First-principles data

Crystal & Space group & Case & Method & Remark & Result \\
\hline
α-cristobalite SiO2(101) surface with 4.9 single silanol groups per nm² & - & Se atom (in C5H14OSbSeSi; bonded to Si and Sb) of the adsorbed product of the step O-Sb(OEt)2* + Se(SiMe3)2 → O-Sb(OEt)(Se(SiMe3))* + SiMe3(OEt) (earlier: Sb(OEt)3 binds at O-H and loses OEt as EtOH), adsorbate coverage of 0.61 per nm² & r2SCAN on r2SCAN+rVV10 geometries & the product may have lower forms; less sure, as electrons probably drifted into a level that the hole pulls down & atoms-in-molecules (AIM) charge on Se with the core vacancy present and its charge counted -0.53 e; Bader electrons gained by the adsorbate upon core-hole creation (overestimates the charge transfer) 0.12 \\
monoclinic ZrO2 & P21/c & Os on Zr's site, charge +1, spin 3/2, about C1 symmetry, nucleus: O with 1 Os at 1.90 Å and 2 Zr at 2.12 to 2.23 Å, 1.9 Å from the atom with the most spin & DD-PBE0 on HSE06 geometries & - & ¹⁷O Fermi contact term -4.87 MHz; electron–nuclear dipolar coupling constant T for ¹⁷O (A∥ = A_iso + 2T) 5.44 MHz; ¹⁷O C_Q -4.16 MHz; atomic spin population (Voronoi partitioning) 0.191 electrons \\
short-circuited Ru(0001)/Pca2_1-ZrO2(111)/Ru(0001) heterostructure & - & 6 cation planes thick, hcp Ru strained to fit the film, abrupt single-domain model, polarization counted from cubic fluorite, with 1/2 O added and 1/2 H added for each outermost cation at its top interface, at the top electrode & RPBE on r2SCAN+rVV10 geometries & the same calculation in r2SCAN+rVV10 missed its lab check; includes any change in the interface's bonding & change in the interfacial barrier E_C − E_F on ferroelectric switching (P away from minus toward the electrode) -0.32 eV \\
amorphous In-Ga-Zn oxide (In:Ga:Zn = 1:4:1) & - & O atom (bonded to 1 In, 2 Ga and 1 Zn; to 2 Ga and 1 Zn without the defect; 3.16 Å from the defect) at an O vacancy with one H 3.1 Å away (charge -1; as H on metal; the missing O was bonded to 3 Ga; the metals nearest to the vacant site are Ga at 1.6 Å, Ga at 2.3 Å, Ga at 2.6 Å, Ga at 3.0 Å and Zn at 3.2 Å) & LAK on r2SCAN geometries & such values missed their lab check; a learned potential made the glass; it may ionize in a larger cell; metals trap two of the electrons, and in HSE06 such forms are almost never as stable as charge +1; includes a lasting rearrangement of the glass & ¹⁷O QCC (C_Q) -4.01 MHz \\